{"compound": "CuAl2", "space_group": "I4/mcm", "method": "r2SCAN", "mean Bader charge of Cu [e]": -2.10, "mean Bader charge of Al [e]": 1.06}
{"compound": "diamond-cubic Ge", "space_group": "Fd-3m", "system": "Cr on Ge's site, charge -1, 3 unpaired electrons, no free-carrier scattering, 1e20 defects/cm³", "method": "r²SCAN + T-matrix and Boltzmann transport", "remark": "this method missed its lab check on dopants that give free carriers; leaves out scattering by the defect's spin or reorientation", "lattice thermal conductivity at 300 K (with only the defect's mass change) [W/(m K)]": 58.8, "lattice thermal conductivity at 300 K (with only the defect's force-constant change) [W/(m K)]": 22.5}
{"compound": "Br⁻ formation from gaseous AsO2Br by electron-induced ion-pair dissociation, leaving AsO2⁺", "method": "PBE0-D3(BJ)//ωB97X-D3(BJ)", "remark": "not checked against measurements", "thermochemical threshold energy at 0 K [eV]": 9.57}
{"compound": "Co", "space_group": "P63/mmc", "system": "free-standing 2.97 nm thick (0001) film, 15 atomic layers", "method": "RPBE on rescaled PBEsol geometries", "density of states at the Fermi level [states/(eV atom)]": 0.948}